Computed values

Compound & Space group & Case & Method & Remark & Result \\
\hline
gaseous In(iPr)3 & - & name: triisopropylindium & binary-encounter-Bethe (BEB) theory on Hartree-Fock orbitals with an ωB97M-V threshold & not checked against measurements & rate coefficient for ionization by electron impact (Maxwell–Boltzmann distribution, k_BT_e = 2 eV) 1.2e-15 m³/s; rate coefficient for ionization by electron impact (Maxwell–Boltzmann distribution, k_BT_e = 3 eV) 7.2e-15 m³/s; rate coefficient for ionization by electron impact (Maxwell–Boltzmann distribution, k_BT_e = 5 eV) 4.1e-14 m³/s; rate coefficient for ionization by electron impact (Maxwell–Boltzmann distribution, k_BT_e = 10 eV) 2e-13 m³/s \\
zinc blende gallium monoarsenide & F$\bar{4}$3m & Si-H pair (Si$_\text{Ga}$–H$_\text{i}$), charge 0, C3v symmetry, local vibrational mode: the 3rd highest of 3, 2-fold degenerate & r²SCAN & - & harmonic vibrational frequency shift on substituting ³⁰Si for the defect's ²⁸Si -10.9 cm^-1 \\
SO$_{2}$ on an initially clean (111) surface of CoSi$_{2}$, topmost layers Si-Co-Si & - & coverage 0.91 per nm², intact & r2SCAN+rVV10 & - & closest bonding distance of adsorbate S to surface Co 2.15 angstrom; closest bonding distance of adsorbate O to surface Si 1.75 angstrom; largest-magnitude change in S-O bond length on adsorption (signed) 0.197 angstrom \\
hcp Hf (10$\bar{1}$2)[1$\bar{2}$10] symmetric tilt grain boundary & - & - & RPBE & the same calculation in r2SCAN missed its lab check & grain boundary energy per unit area 0.402 J/m² \\